First-principles data

Q: What does DFT (PBEsol) give for trigonal CuAl₂ [No. 164] (+1.5% uniaxial strain along [1-100])?
A: The mean transverse strain is -0.375 %.

Task: estimate the DFT (PBE) result for hexagonal Hg₉Co₂K [No. 191] (-2% uniaxial strain along [1-100]).
Answer: mean transverse strain 0.904 %

Task: estimate the PBE+D3(BJ) result for monoclinic TiZrHf₂S₈ [No. 10] (+3% uniaxial strain along [010]).
Answer: energy relative to the unstrained cell 7.527 meV/atom and uniaxial stress, positive in tension 3.770 GPa

Task: estimate the r2SCAN meta-GGA result for Rb2KVO8 [I-42m].
Answer: electron effective mass 4.22 m_e

Q: What does r2SCAN+rVV10 give for rhombohedral SnPb₃ [No. 160]?
A: The density of states within about 0.2 eV of the Fermi level is 0.222 states/eV per atom and the mean Fermi velocity is 7.708 10⁵ m/s.

Q: What does AM05 give for tetragonal NbHfO₄ [No. 115]?
A: The density of states within about 0.2 eV of the Fermi level is 0.650 states/eV per atom.

Q: What does DFT (PBEsol) give for monoclinic Hg₃Cd₃SeTe₅ [No. 8] (+1% uniaxial strain along [100])?
A: The energy relative to the unstrained cell is 0.356 meV/atom and the uniaxial stress, positive in tension is 0.385 GPa.

Task: estimate the DFT (PBE) result for hexagonal AlCoNd₃S₇ [No. 173].
Answer: lattice constant a 9.822 Å and lattice constant c 6.228 Å

Task: estimate the PBE+D3(BJ) result for orthorhombic antimony oxybromide [No. 62] (remark: without LO-TO splitting).
Answer: highest zone-center phonon 524 cm-1

Q: What does PET-OMat-S (machine-learned potential) give for WMoN2 [P63/mmc] (+1.5% biaxial strain in the (0001) plane)?
A: The volume is 10.4 Å³/atom.

Q: What does DFT (PBE) give for trigonal Al₂AsSb [No. 156]?
A: The volume is 26.7 Å³/atom.

Q: What does SevenNet-l3i5 (machine-learned potential) give for Ga2YBN4 [Pm]?
A: The lowest optical phonon at the zone centre (negative if imaginary) is -430.8 cm⁻¹.